Computed values

MoCl5 on the hydroxylated (001) facet of anatase-phase TiO2 carrying 4.7 terminal OH groups per nm², not dissociated, surface concentration 0.78E14 cm-2 by r²SCAN+rVV10 (remark: the real surface's reconstruction is left out) -> Q_Bader(adsorbate), net -0.11 e, shift in the local vacuum level above the surface upon adsorption 0.34 eV, size of the Hirshfeld-partitioned spin moment on the adsorbed species 0.98 μ_B
the reaction Al(C2H5)Cl2* → AlCl2* + C2H5* on Al-terminated γ-TiAl(110) by rev-vdW-DF2 (remark: this method missed its lab check; only an estimate, as no saddle converged) -> activation energy from the adsorbed reactant 0.35 eV, TS energy vs. gas-phase reactant -1.45 eV
polar o-ZrO2 co-doped on the cation sublattice with Y (6.25%) and Nb (6.25%), at zero stress, single quasirandom Zr28Y2Nb2O64 supercell without domain walls, tensor axes: 1 long axis, 3 along P (P = 0 in fluorite) by r²SCAN+rVV10 -> clamped-ion contribution to the piezoelectric constant e33 0.66 C m⁻², e33^int -2.40 C m⁻², clamped-ion elastic constant C33 420 GPa
ZB indium phosphide, nitrogen substitutional on phosphorus, neutral charge state, defect density 1×10²⁰ cm⁻³ by HSE06 (partly with r²SCAN force constants) + T-matrix and Boltzmann transport (remark: the same calculation in r2SCAN missed its lab check) -> LTC at room temperature with the defect modelled solely by its mass difference ΔM 68.5 W/m-K, lattice thermal conductivity at room temperature with defect scattering from force-constant changes only 47.4 W/m-K
elementary step *Al(acac) → *Al + *acac over Co(0001), acac: acetylacetonate by r²SCAN+rVV10//rev-vdW-DF2 (remark: the same calculation in rev-vdW-DF2 missed its lab check; the barrier may be far too high, as the path may not begin at the reactant's lowest pose) -> activation energy from the adsorbed reactant 1.89 eV
a-HfO2 (6.7 OH/nm²), reaction MoO2Cl2 → MoO2Cl* + Cl* at a full inhibitor layer of acetylacetone (enol) (bound by Hacac + OH* → C5H7O2* + H2O; 3.3 per nm²), in-plane cell area 1.19 nm², pressure of the gas 10 Pa by transition-state theory on rev-vdW-DF2//r²SCAN+rVV10 (remark: not checked against measurements; from a constrained structure, not a true saddle; one patch of a glass that a learned potential made; the top may be a constrained point on the way into the layer; with estimated vibrations) -> log10 of the first-order rate constant for reaction of the adsorbed species, in s⁻¹, at 400 °C 4.2
polar orthorhombic (Pca21) Hf0.5Zr0.5O2 with Al on 3.12% of the cation sites and Ta on 3.12% of the cation sites, stress-free, one quasi-random Hf15Zr15AlTaO64 cell, uniform polarization reversal with oxygen crossing the cation planes, through Pbcm by r²SCAN+rVV10 (remark: this method missed its lab check; real films switch at far lower fields) -> E_c,int from the path's maximum slope, forward direction 14.0 MV/cm, intrinsic coercive field for backward switching, from the steepest slope of the energy path 14.1 MV/cm
hydrolytic Si–N scission by the acid H3O⁺(aq) in a Si(NH2)2F-NHSiH3 cluster representing silicon nitride, associative attack at 1 molar etchant, with 2 more water molecules included explicitly by ωB97M-V/C-PCM//B3LYP-D4 (remark: this method missed its lab check; the change with temperature is unreliable; probably overstates the barrier, as another protonated group would leave first; another path, with a much lower barrier, may be taken instead; ωB97M-V's Si-N barriers are far below those from measured etch rates) -> log10 k (Eyring, per bond, k in s⁻¹, 80 °C, 1 M etchant) 5.8, log10 k (Eyring, per bond, k in s⁻¹, 160 °C, 1 M etchant) 6.7